Computed values

| compound | case | method | remark | result |
|---|---|---|---|---|
| free-standing ZrO2 slab (parent phase: monoclinic P21/c, orientation: (111), cation layers: 6) | bare, 1 Al_Zr + 1 H_i per 49 Å² cell, dopants in the surface cation layer | one-shot HSE06 on r²SCAN+rVV10 orbitals and geometries | not checked against measurements; includes a lasting rearrangement of the host | reaction energy for Al doping that consumes corundum and H2O and yields monoclinic ZrO2 0.059 eV per Al |
| Pca2_1 HfO2 (111) slab in vacuum (6 cation layers) | c-axis polarization, 1×2 cell (90 Å²) containing 1 O vacancy and 2 Al in place of Hf, the dopants in the outermost cation plane on the P+ side, with 2 OH⁻ adsorbed on P+ and 2 H⁺ on P− | one-shot HSE06 on r²SCAN+rVV10 orbitals and geometries | not checked against measurements; includes a lasting rearrangement of the host | reaction energy for Al doping from corundum with monoclinic HfO2 as the by-product 0.170 eV per Al |
| freestanding rutile-type SnO2 (P42/mnm) nanosheet with (110) faces and a thickness of 6 cation layers | 2 Al_Sn and 1 V_O in a bare 2×1 cell of 43 Å², dopants in the first subsurface cation layer | r²SCAN+rVV10 | not checked against measurements | solution energy (taking up corundum and giving off rutile SnO2) 1.238 eV per Al; change in vacuum-level offset upon doping (face nearer the dopants minus far face) 0.05 eV |